DFT results

At the HSE06 level, In2B2AsBi3 in C2 (remark: doubtful) shows a calculated minimum direct energy gap of 0.356 eV. According to r²SCAN, TiPtSi in F-43m ((110) in-plane biaxial strain of +3%, no out-of-plane cell relaxation) has a calculated minimum direct energy gap of 1.807 eV. At the DD-RSH-CAM level, Ba3OSe2 in P-3m1 shows a calculated minimum direct energy gap of 3.498 eV. According to PBEsol, BeNaAgSiSe4 in I-4 (-0.8% axial strain in the [110] direction) has a calculated minimum direct energy gap of 1.558 eV. At the HSE06 level, ZnS in P3m1 shows a calculated minimum direct energy gap of 3.413 eV. As measured, ZnS (zincblende, F-43m) has a band gap of 3.54 eV (300 K, direct). At the HSE06 level, ordered Cs0.6Li0.4Cl in Imm2 shows a calculated minimum direct energy gap of 6.419 eV. At the HSE06 level, RbK2ReO4 in I-4 (under biaxial strain of +0.8% in the (001) plane) shows a calculated minimum direct energy gap of 3.470 eV, an energy relative to the unstrained structure of 0.493 meV/atom and a mean in-plane stress σ_∥ (positive = tensile) of 0.486 GPa. At the PBEsol level, Ba3As2P4N8O6 in P-1 (-2.4% axial strain in the [001] direction) shows a calculated minimum direct energy gap of 3.643 eV.